Simulation summary

With PBEsol, we obtain for a neutral missing P atom (site 3 of 5) in monoclinic In<sub>5</sub>AlNP<sub>5</sub> [Cm] (24-atom cell, μ<sub>i</sub> = μ<sub>i</sub>(pure element)) (remark: doubtful: it relaxed to a cell whose proportions differ from the given one's by over 8%) a defect formation energy of 2.30 eV.

Calculations on a neutral missing O atom (site 3 of 4) in monoclinic Mg<sub>6</sub>CdZnO<sub>8</sub> [C2/m] (32-atom cell, μ<sub>i</sub> = μ<sub>i</sub>(pure element)) with BEEF-vdW (remark: doubtful: it includes the strain energy of another functional's geometry) yield a defect formation energy of 4.27 eV.

Calculations on a neutral missing Ti atom (site 2 of 3) in hexagonal Ti<sub>6</sub>TaAlC<sub>4</sub> [P-6m2] (48-atom cell, μ<sub>i</sub> = μ<sub>i</sub>(pure element)) with PBEsol yield a defect formation energy of 5.37 eV.

Calculations on a neutral Ti antisite on the Ga site (next to 8 Ga and 4 Ti) in tetragonal TiNbGa<sub>6</sub> [P4/mmm] (32-atom cell, μ<sub>i</sub> = μ<sub>i</sub>(pure element)) with HSE06 (remark: doubtful: it includes the strain energy of another functional's geometry) yield a defect formation energy of 0.23 eV.

Calculations on a neutral O vacancy (site 1 of 2) in SrYCr2O8 [I-4m2] (36-atom cell, from the pure elements) with HSE06 (remark: doubtful: it includes the strain energy of another functional's geometry) yield a defect formation energy of 2.91 eV.

With r²SCAN+D3(BJ)-ATM, we obtain for a neutral S antisite on the Sb site in orthorhombic SbSBr [Pnma] (24-atom cell, μ<sub>i</sub> = μ<sub>i</sub>(pure element)) (remark: doubtful: it includes the strain energy of another functional's geometry) a defect formation energy of 2.17 eV.

Calculations on a neutral Pu vacancy (4-fold site) in Pu3Al [P4mm] (32-atom cell, Al-rich) with PBEsol yield a defect formation energy of 1.47 eV.

With r²SCAN+rVV10, we obtain for a neutral missing Fe atom (next to 4 Fe, 6 Ni and 2 Pt) in orthorhombic Fe<sub>6</sub>PtNi<sub>5</sub> [Cmmm] (36-atom cell, μ<sub>i</sub> = μ<sub>i</sub>(pure element)) (remark: doubtful: it includes the strain energy of another functional's geometry) a defect formation energy of 1.95 eV.

Calculations on a neutral missing Se atom (site 3 of 3) in orthorhombic Zn<sub>7</sub>SSe<sub>6</sub> [Imm2] (28-atom cell, μ<sub>i</sub> = μ<sub>i</sub>(pure element)) with MACE-MPA-0 (machine-learned potential) yield a defect formation energy of 3.56 eV.

Calculations on a neutral missing O atom (next to 2 Al) in tetragonal Ca<sub>2</sub>AlO<sub>4</sub> [I4/mmm] (35-atom cell, μ<sub>i</sub> = μ<sub>i</sub>(pure element)) with mBEEF (remark: doubtful: it includes the strain energy of another functional's geometry) yield a defect formation energy of -0.48 eV.

Calculations on a neutral missing O atom (next to 3 Ge and 1 Mg) in trigonal Mg<sub>4</sub>Sn<sub>3</sub>Ge<sub>3</sub>O<sub>16</sub> [P3m1] (26-atom cell, μ<sub>i</sub> = μ<sub>i</sub>(pure element)) with SCAN (remark: doubtful: it includes the strain energy of another functional's geometry) yield a defect formation energy of 5.51 eV.

Calculations on a neutral missing Ca atom (8-fold site) in orthorhombic Ca<sub>2</sub>AsH [Cmcm] (32-atom cell, μ<sub>i</sub> = μ<sub>i</sub>(pure element)) with optB88-vdW (remark: doubtful: it includes the strain energy of another functional's geometry) yield a defect formation energy of 4.16 eV.

With r²SCAN+D3(BJ)-ATM, we obtain for a neutral missing W atom (site 2 of 3) in monoclinic TaW<sub>3</sub>Mo<sub>3</sub>N<sub>7</sub> [Cm] (42-atom cell, μ<sub>i</sub> = μ<sub>i</sub>(pure element)) a defect formation energy of -1.71 eV.

Calculations on a neutral Co antisite on the Zn site in cubic MnRhCoZn [F-43m] (32-atom cell, μ<sub>i</sub> = μ<sub>i</sub>(pure element)) with r2SCAN yield a defect formation energy of 0.18 eV.

Calculations on a neutral Ti antisite on the Ga site in tetragonal Ti<sub>5</sub>InGa<sub>2</sub> [I4/mcm] (32-atom cell, μ<sub>i</sub> = μ<sub>i</sub>(pure element)) with r2SCAN yield a defect formation energy of 1.35 eV.

Calculations on a neutral missing Ag atom (site 1 of 4) in monoclinic Au<sub>4</sub>Ag<sub>7</sub>Sb [C2/m] (36-atom cell, μ<sub>i</sub> = μ<sub>i</sub>(pure element)) with MACE-MPA-0 (machine-learned potential) yield a defect formation energy of 0.69 eV.

With PBEsol, we obtain for a neutral missing Fe atom in trigonal Ba<sub>3</sub>TiFe<sub>2</sub>O<sub>9</sub> [P-3m1] (30-atom cell, μ<sub>i</sub> = μ<sub>i</sub>(pure element)) a defect formation energy of 5.10 eV.

With r²SCAN+D3(BJ)+SOC, we obtain for a neutral missing Pt atom (site 1 of 5) in tetragonal Mg<sub>3</sub>Pt<sub>12</sub>Bi [P4/mmm] (32-atom cell, μ<sub>i</sub> = μ<sub>i</sub>(pure element)) (remark: doubtful: it includes the strain energy of another functional's geometry) a defect formation energy of 2.30 eV.

With PET-OMat-S (machine-learned potential), we obtain for a neutral missing Sb atom (site 2 of 6) in monoclinic Ga<sub>7</sub>AlAs<sub>2</sub>Sb<sub>6</sub> [Pm] (32-atom cell, μ<sub>i</sub> = μ<sub>i</sub>(pure element)) a defect formation energy of 2.32 eV.

Calculations on a neutral Co antisite on the Mo site in tetragonal Mo<sub>2</sub>CoNi [I4/mmm] (32-atom cell, μ<sub>i</sub> = μ<sub>i</sub>(pure element)) with r²SCAN+rVV10 (remark: doubtful: it includes the strain energy of another functional's geometry) yield a defect formation energy of 0.49 eV.

With rev-vdW-DF2, we obtain for a neutral missing Ga atom in orthorhombic ZrCuGa [Imm2] (24-atom cell, μ<sub>i</sub> = μ<sub>i</sub>(pure element)) (remark: doubtful: it includes the strain energy of another functional's geometry) a defect formation energy of 2.83 eV.

With HSE06, we obtain for a neutral missing Pt atom (8-fold site) in triclinic Mg<sub>5</sub>Pt<sub>3</sub> [P-1] (in the platinum-rich limit, using a cell of 32 atoms) (remark: doubtful: it includes the strain energy of another functional's geometry) a defect formation energy of 1.93 eV.

Calculations on a neutral missing Zr atom in hexagonal Zr<sub>2</sub>MoB<sub>6</sub> [P6/mmm] (27-atom cell, μ<sub>i</sub> = μ<sub>i</sub>(pure element)) with PET-OMat-S (machine-learned potential) yield a defect formation energy of 3.87 eV.

Calculations on a neutral missing Al atom (site 2 of 3) in tetragonal TiRh<sub>4</sub>Al<sub>3</sub> [P4/mmm] (32-atom cell, μ<sub>i</sub> = μ<sub>i</sub>(pure element)) with HSE06 (remark: doubtful: it includes the strain energy of another functional's geometry) yield a defect formation energy of 2.44 eV.

With LDA, we obtain for neutral interstitial Sb in trigonal CaCu<sub>6</sub>Sb<sub>4</sub> [P3] (33-atom cell, μ<sub>i</sub> = μ<sub>i</sub>(pure element)) (remark: doubtful: it includes the strain energy of another functional's geometry) a defect formation energy of 1.51 eV.

Calculations on a neutral missing Mo atom in tetragonal Nb<sub>3</sub>Mo<sub>2</sub> [I4/mmm] (in the molybdenum-rich limit, using a cell of 25 atoms) with PBEsol yield a defect formation energy of 3.12 eV.

Calculations on a neutral Nb antisite on the Te site (site 1 of 2) in trigonal NbW<sub>3</sub>Se<sub>6</sub>Te<sub>2</sub> [P3m1] (36-atom cell, μ<sub>i</sub> = μ<sub>i</sub>(pure element)) with rVV10 yield a defect formation energy of 2.51 eV.

With r²SCAN+rVV10, we obtain for a neutral As antisite on the Ga site (site 6 of 6) in monoclinic Ga<sub>6</sub>PAs<sub>4</sub>Sb [Cm] (36-atom cell, μ<sub>i</sub> = μ<sub>i</sub>(pure element)) a defect formation energy of 2.24 eV.

With r²SCAN+D3(BJ), we obtain for a neutral missing La atom in hexagonal SrLaPt<sub>2</sub>P<sub>2</sub> [P6<sub>3</sub>/mmc] (36-atom cell, μ<sub>i</sub> = μ<sub>i</sub>(pure element)) a defect formation energy of 5.73 eV.

Calculations on a neutral Bi antisite on the Na site (site 1 of 2) in monoclinic Na<sub>2</sub>BiInSe<sub>4</sub> [P2/m] (32-atom cell, μ<sub>i</sub> = μ<sub>i</sub>(pure element)) with r2SCAN yield a defect formation energy of 2.90 eV.

With r2SCAN, we obtain for a neutral Mg vacancy (next to 4 Mg and 12 Zn) in Mg3AgZn8 [P3m1] (36-atom cell, from the pure elements) a defect formation energy of 1.14 eV.

With OFR2, we obtain for a neutral As antisite on the Ga site (next to 4 P) in orthorhombic Ga<sub>6</sub>P<sub>4</sub>SbAs [C222] (48-atom cell, μ<sub>i</sub> = μ<sub>i</sub>(pure element)) (remark: doubtful: it includes the strain energy of another functional's geometry) a defect formation energy of 2.31 eV.